DFT results

Within r2SCAN meta-GGA, CuNi₃Li₂B₃ in No. 21 is found to have a magnetic moment per atom of 0.0 μ_B/atom.

Within r²SCAN+rVV10, BiLuO₂Cl₂ in No. 99 is found to have a magnetic moment per atom of 0.0 μ_B/atom.

LuSBr in No. 59 was studied in rev-vdW-DF2, where its magnetic moment per atom equals 0.0 μ_B/atom.

Within DFT (PBE), ZnPtTb in No. 62 (remark: 4f moments left out) is found to have a magnetic moment per atom of 0.0 μ_B/atom.

Cr₄Na₃O₈ in No. 166 was studied in r2SCAN meta-GGA, where its magnetic moment per atom equals 0.7 μ_B/atom.

Cs2NbVSe6 in Cm was studied in r2SCAN meta-GGA, where its magnetic moment per atom equals 0.0 μ_B/atom.

BeB₅Se in No. 12 was studied in r²SCAN+rVV10, where its magnetic moment per atom equals 0.0 μ_B/atom.

U3Ni20B6 in Fm-3m was studied in r2SCAN meta-GGA (remark: the magnetic order is undecided), where its magnetic moment per atom equals 0.1 μ_B/atom.

ZrTiB4 in Pmmm was studied in r2SCAN meta-GGA, where its magnetic moment per atom equals 0.0 μ_B/atom.

Within r²SCAN+U, IrMnBa₂O₆ in No. 225 is found to have a magnetic moment per atom of 0.2 μ_B/atom.

CuTbGe in No. 186 was studied in r2SCAN meta-GGA (remark: 4f moments left out), where its magnetic moment per atom equals 0.0 μ_B/atom.

InSbTe₂ in No. 166 was studied in DFT (PBE), where its magnetic moment per atom equals 0.0 μ_B/atom.